DFT results

Compound & System & Theory & Remark & Result \\
\hline
a-Ga-Zn-O (cation ratio Ga:Zn = 1:2) & Ga atom (bonded to 5 O; 3.25 Å from the defect) at an O vacancy holding two H (charge 0; as two H on metals; the missing O was bonded to 4 Zn; nearest metals Zn at 1.6 Å, Zn at 1.8 Å, Zn at 2.3 Å, Zn at 2.6 Å and Zn at 3.4 Å) & LAK on r²SCAN geometries & such values missed their lab check; a learned potential made the glass & ⁷¹Ga quadrupole coupling constant (C_Q) 26.4 MHz \\
a-Ga-Zn-O (cation ratio Ga:Zn = 5:1) & Ga atom (bonded to 4 O and 1 H; to 4 O without the defect; 1.73 Å from the defect) at interstitial H (charge -1; as H on metal; nearest metals Zn at 1.7 Å, Ga at 1.7 Å, Ga at 2.6 Å, Ga at 2.6 Å and Ga at 3.3 Å) & r²SCAN & such values missed their lab check; a learned potential made the glass; usually not the lowest form at this charge & ⁷¹Ga quadrupole coupling constant (C_Q) 22.1 MHz; quadrupolar asymmetry 0.30 \\
amorphous phase of In-Ga-Zn-O with 1:4:1 cation stoichiometry & Ga atom (bonded to 4 O; 3.31 Å from the defect) at interstitial H (charge -1; as H on metal; nearest metals Ga at 1.6 Å, Ga at 1.8 Å, Zn at 2.8 Å, Ga at 3.1 Å and In at 3.2 Å) & HSE06 on r²SCAN geometries & such values missed their lab check; a learned potential made the glass; usually not the lowest form at this charge & ⁷¹Ga quadrupole coupling constant (C_Q) -15.5 MHz \\
a-Ga-Zn-O (cation ratio Ga:Zn = 2:1) & Ga atom (bonded to 4 O at 1.81 to 1.88 Å), quenched structure 7, no defects & r²SCAN with semicore states & such values missed their lab check; a learned potential made the glass & ⁷¹Ga quadrupole coupling constant (C_Q) 8.6 MHz \\
a-In-Ga-O (cation ratio In:Ga = 1:5) & Ga atom (bonded to 4 O at 1.80 to 1.87 Å), quenched structure 3, no defects & LAK on r²SCAN geometries & such values missed their lab check; a learned potential made the glass & ⁷¹Ga quadrupole coupling constant (C_Q) -23.0 MHz \\
amorphous Ga₂O₃ & Ga atom (bonded to 4 O; 3.70 Å from the defect) at an O vacancy holding one H (charge +1; as H on metal; the missing O was bonded to 3 Ga; nearest metals Ga at 1.9 Å, Ga at 2.0 Å, Ga at 2.4 Å, Ga at 2.8 Å and Ga at 3.6 Å) & r²SCAN & such values missed their lab check; a learned potential made the glass & ⁷¹Ga quadrupole coupling constant (C_Q) -16.2 MHz; quadrupolar asymmetry 0.53 \\
amorphous In-Ga oxide (In:Ga = 1:2) & Ga atom (bonded to 4 O; 3.84 Å from the defect) at an O vacancy (charge +2; the missing O was bonded to 1 In and 2 Ga; nearest metals Ga at 1.7 Å, Ga at 2.0 Å, In at 2.5 Å, Ga at 3.0 Å and Ga at 3.0 Å) & r²SCAN & such values missed their lab check; a learned potential made the glass; the sign means little, as η is near 1 & ⁷¹Ga quadrupole coupling constant (C_Q) 17.5 MHz; quadrupolar asymmetry 0.99 \\
amorphous Ga-Zn oxide (Ga:Zn = 1:1) & Ga atom (bonded to 4 O; to 5 O without the defect; 3.09 Å from the defect) at an O vacancy holding one H (charge +1; as H on metal; the missing O was bonded to 1 Ga and 3 Zn; nearest metals Ga at 1.9 Å, Zn at 2.1 Å, Zn at 2.7 Å, Ga at 2.8 Å and Zn at 3.1 Å) & HSE06 on r²SCAN geometries & such values missed their lab check; a learned potential made the glass & ⁷¹Ga quadrupole coupling constant (C_Q) 25.8 MHz \\
amorphous InGaZnO₄ cooled from the melt at 3 K/ps & Ga atom (with a share of the trapped electrons; neighbours O at 1.93, 2.03, 2.03 and 2.07 Å; nearest metal Ga at 2.60 Å; 1.21 Å from the defect) at an O vacancy with one H 3.7 Å away (charge -1; as H on metal; the missing O was bonded to 1 In, 1 Ga and 2 Zn; the metals nearest to the vacant site are Ga at 1.2 Å, Ga at 1.7 Å, Ga at 2.8 Å, Zn at 3.0 Å and In at 3.3 Å) & HSE06 on r²SCAN geometries & such values missed their lab check; a learned potential made the glass; it may ionize in a larger cell; metals trap two of the electrons, and in HSE06 such forms are almost never as stable as charge +1; the sign means little, as η is near 1 & ⁷¹Ga quadrupole coupling constant (C_Q) -13.6 MHz; quadrupolar asymmetry 0.89 \\
amorphous phase of In-Ga-Zn-O with 2:3:1 cation stoichiometry & Ga atom (bonded to 5 O at 1.89 to 2.02 Å), quenched structure 3, no defects & r²SCAN with semicore states & such values missed their lab check; a learned potential made the glass & ⁷¹Ga quadrupole coupling constant (C_Q) 16.1 MHz \\
amorphous In-Ga-Zn oxide (In:Ga:Zn = 3:2:1) & Ga atom (bonded to 5 O at 1.85 to 2.04 Å), defect-free, quenched sample 3 & LAK on r²SCAN geometries & such values missed their lab check; a learned potential made the glass & ⁷¹Ga quadrupole coupling constant (C_Q) 10.1 MHz \\
amorphous In-Ga oxide (In:Ga = 2:1) & Ga atom (bonded to 4 O; 3.23 Å from the defect) at an O vacancy (charge +2; the missing O was bonded to 1 In and 2 Ga; nearest metals Ga at 2.1 Å, Ga at 2.2 Å, In at 2.3 Å, Ga at 3.2 Å and In at 3.5 Å) & HSE06 on r²SCAN geometries & such values missed their lab check; a learned potential made the glass & ⁷¹Ga quadrupole coupling constant (C_Q) 18.9 MHz \\